{"formula": "the aqueous cleavage of the Si-Ge bond of Si(OH)2F-GeH3 (a cluster model of SiGe) by OH⁻", "case": "3 further explicit waters, etchant at 1 mol/L, associative path", "xc": "LC-ωPBE-D3(BJ)/SMD//B3LYP-D4", "remark": "this method missed its lab check; the change with temperature is unreliable; ωB97M-V's barriers for Ge and SiGe are far above those from measured etch rates", "log10 of the Eyring rate constant per bond (s⁻¹) at 80 °C and 1 M etchant": 4.9}
{"formula": "neutral Si–Ge bond hydrolysis in SiH2(GeH3)–GeH3 (SiGe cluster model) in water", "case": "direct mechanism in pure water, no adduct, 2 extra explicit H2O", "xc": "r2SCAN-D4/SMD//B3LYP-D4", "remark": "this method missed its lab check; the change with temperature is unreliable; rough, as its top isn't a saddle; ωB97M-V's barriers for Ge and SiGe are far above those from measured etch rates", "lg(k/s⁻¹) per bond from Eyring theory in pure H2O at 80 °C": -7.0, "lg(k/s⁻¹) per bond from Eyring theory in pure H2O at 160 °C": -4.7}
{"formula": "aqueous cleavage of the Si-O bond of SiF-O at a corner of the cube Si8O12, whose other corners bear H (a cluster model of SiO2) by HF with H3O⁺", "case": "3 extra explicit H2O, [preassociated etchant] = 1 M, associative mechanism", "xc": "PBE0-D3(BJ)/SMD//B3LYP-D4", "remark": "this method missed its lab check; the change with temperature is unreliable", "log10(k_Eyring/s⁻¹) per bond at 80 °C with 1 mol/L pre-associated etchant": -0.9}
{"formula": "cleavage of the Si–O bond by H3PO4 in water for the Si(OSiH3)(OH)2-OSiH3 cluster model of SiO2", "case": "associative pathway, 2 additional explicit waters, etchant concentration 1 mol/L", "xc": "LC-ωPBE-D3(BJ)/SMD//B3LYP-D4", "remark": "this method missed its lab check; the change with temperature is unreliable", "log10 of the Eyring rate constant per bond (s⁻¹) at 80 °C and 1 M etchant": 1.9, "log10 of the Eyring rate constant per bond (s⁻¹) at 160 °C and 1 M etchant": 1.9}
{"formula": "the aqueous cleavage of the Si-Ge bond of SiH3-GeH3 (a cluster model of SiGe) by water (helped by NH3)", "case": "3 further explicit waters, etchant at 1 mol/L, direct path with no adduct", "xc": "r2SCAN-D4/SMD//B3LYP-D4", "remark": "this method missed its lab check; the change with temperature is unreliable; ωB97M-V's barriers for Ge and SiGe are far above those from measured etch rates", "log10 of the Eyring rate constant per bond (s⁻¹) at 80 °C and 1 M etchant": 2.2}
{"formula": "Si–N scission in SiCN by F⁻(aq) with NH4⁺(aq) (cluster model: Si(CH2SiH3)(OH)2-NHSiH3)", "case": "3 extra explicit H2O, [preassociated etchant] = 1 M, associative mechanism", "xc": "PBE0-D3(BJ)/SMD//B3LYP-D4", "remark": "this method missed its lab check; the change with temperature is unreliable; ωB97M-V's Si-N barriers are far below those from measured etch rates", "log10(k_Eyring/s⁻¹) per bond at 80 °C with 1 mol/L pre-associated etchant": 3.2}
{"formula": "the aqueous cleavage of the Si-Ge bond of Si(GeH3)(OH)2-GeH3 (a cluster model of SiGe) by water", "case": "3 further explicit waters, in pure water, associative path", "xc": "DLPNO-CCSD(T)/CBS//B3LYP-D4 plus ωB97M-V/SMD solvation", "remark": "this method missed its lab check; the change with temperature is unreliable; ωB97M-V's barriers for Ge and SiGe are far above those from measured etch rates", "lg(k/s⁻¹) per bond from Eyring theory in pure H2O at 80 °C": -0.7, "lg(k/s⁻¹) per bond from Eyring theory in pure H2O at 160 °C": 0.3}
{"formula": "cleavage of the Hf–O bond by HF in water for the Hf(OH)3-OHf(OH)3 cluster model of HfO2", "case": "1 M etchant, 6 more waters treated explicitly, bond from the metal to the incoming group forms first", "xc": "PBE0-D3(BJ)/SMD//B3LYP-D4", "remark": "this method missed its lab check; the change with temperature is unreliable; the metal has fewer neighbors than in many solids, so may react far more easily than its film; the metal may hold too few waters; ωB97M-V's barriers on metals are below measured ones; forms with a further bridge, which can be much lower, were left out", "log10 of the Eyring rate constant per bond (s⁻¹) at 80 °C and 1 M etchant": 4.7}
{"formula": "Si-O scission by HF with HCl (aqueous, SiO2 modeled as the cluster Si(OSiH3)(OH)2-OH)", "case": "3 extra explicit H2O, [preassociated etchant] = 1 M, associative mechanism", "xc": "ωB97M-V/C-PCM//B3LYP-D4", "remark": "this method missed its lab check; the change with temperature is unreliable", "log10(k_Eyring/s⁻¹) per bond at 80 °C with 1 mol/L pre-associated etchant": 1.9}
{"formula": "scission of the Hf–O linkage in Hf(OH)3–OY(OH)2(H2O) (cluster representing doped or mixed HfO2) by HF in the presence of H3O⁺ in water", "case": "pathway with the new ligand coordinating to the metal first, 3 additional explicit waters, preformed etchant complex at 1 mol/L", "xc": "PBE0-D3(BJ)/SMD//B3LYP-D4", "remark": "this method missed its lab check; the change with temperature is unreliable; the metal has fewer neighbors than in many solids, so may react far more easily than its film; the metal may hold too few waters; ωB97M-V's barriers on metals are below measured ones; forms with a further bridge, which can be much lower, were left out", "log10(k_Eyring/s⁻¹) per bond at 80 °C with 1 mol/L pre-associated etchant": 6.3}
{"formula": "cleavage of the Ge–O bond by HF in water for the Ge(OH)3-OGe(OH)3 cluster model of GeO2", "case": "associative pathway, 4 additional explicit waters, etchant concentration 1 mol/L", "xc": "LC-ωPBE-D3(BJ)/SMD//B3LYP-D4", "remark": "this method missed its lab check; the change with temperature is unreliable", "log10 of the Eyring rate constant per bond (s⁻¹) at 80 °C and 1 M etchant": 5.0}
{"formula": "hydrolytic cleavage of the silicon–oxygen bond of the SiO2 model compound Si(OSiH3)2F-OSiH3 by H3O⁺ in aqueous acid", "case": "associative pathway, 3 additional explicit waters, etchant concentration 1 mol/L", "xc": "r2SCAN-D4/SMD//B3LYP-D4", "remark": "this method missed its lab check; the change with temperature is unreliable; probably too high, as the hydronium must stay beside the bond", "log10 of the Eyring rate constant per bond (s⁻¹) at 80 °C and 1 M etchant": -1.2, "log10 of the Eyring rate constant per bond (s⁻¹) at 160 °C and 1 M etchant": -0.6}
{"formula": "aqueous cleavage of the Si-H bond of SiH-H on an edge of a ten-atom cage cut from silicon and capped with H, as on a (100) face (a cluster model of silicon) by HF with H3O⁺", "case": "with 3 extra waters treated explicitly, 1 mol L⁻¹ preassembled etchant, direct pathway involving no adduct", "xc": "ωB97M-V/C-PCM//B3LYP-D4", "remark": "this method missed its lab check; the change with temperature is unreliable", "log10(k_Eyring/s⁻¹) per bond at 80 °C with 1 mol/L pre-associated etchant": -5.6}
{"formula": "aqueous cleavage of the Ti-N bond of Ti(OOH)(OH)2-NHTi(OH)3 (a cluster model of titanium nitride in peroxide) by HF2⁻", "case": "1 M etchant, 3 more waters treated explicitly, bond from the metal to the incoming group forms first", "xc": "PBE0-D3(BJ)/SMD//B3LYP-D4", "remark": "this method missed its lab check; the change with temperature is unreliable; a structure keeps a stray imaginary mode; rough, as its top isn't a saddle; the metal has fewer neighbors than in many solids, so may react far more easily than its film; the metal may hold too few waters; ωB97M-V's barriers on metals are below measured ones; forms with a further bridge, which can be much lower, were left out", "log10 of the Eyring rate constant per bond (s⁻¹) at 80 °C and 1 M etchant": 8.6}
{"formula": "HO2⁻-mediated oxidation of the Si-Si bond of SiH3-SiH3 (cluster model for Si) in water", "case": "6 additional explicit water molecules, 1 M etchant, stepwise oxidation", "xc": "LC-ωPBE-D3(BJ)/SMD//B3LYP-D4", "remark": "this method missed its lab check; the change with temperature is unreliable", "log10 of the Eyring rate constant per bond (s⁻¹) at 80 °C and 1 M etchant": -2.1}
{"formula": "aqueous cleavage of the Si-O bond of Si(OH)3-OAl(OH)3⁻ (a cluster model of a silicate of Al) by acid hydrolysis with H3O⁺", "case": "associative pathway, 3 additional explicit waters, etchant concentration 1 mol/L", "xc": "PBE0-D3(BJ)/SMD//B3LYP-D4", "remark": "this method missed its lab check; the change with temperature is unreliable; the metal has fewer neighbors than in many solids, so may react far more easily than its film; the metal may hold too few waters; forms with a further bridge, which can be much lower, were left out", "log10 of the Eyring rate constant per bond (s⁻¹) at 80 °C and 1 M etchant": 0.0}